HSE06 predicts that a Tm_Sr center in celestine (SrSO4) (remark: 4f levels left out) has a trap level E_t − E_v (1+/1-) of 5.15 eV, a trap depth E_c − E_t (1+/1-) of 2.94 eV, a trap level E_t − E_v (1-/3-) of 6.20 eV and a trap depth E_c − E_t (1-/3-) of 1.89 eV.
r²SCAN+U predicts that the (010) Co2TeO3F2 surface [Pnma] (F-terminated, with Co beneath) has an isotropic surface stress f (tensile positive) of 1.3 N/m.
r²SCAN predicts that the (001) α-CsB5O8 surface (terminated by half a layer of O, with 2 O, half a layer of B, B, half a layer of B, half a layer of O and O beneath) has an occupied surface-state level above the bulk VBM of 0.68 eV and an isotropic surface stress f (tensile positive) of 0.1 N/m.
r²SCAN+U predicts that the (01-12) MnCaSr3O6 surface [R-3c] (terminated by half a layer of SrCa, with O beneath) has a specific surface energy of 1.50 J/m^2.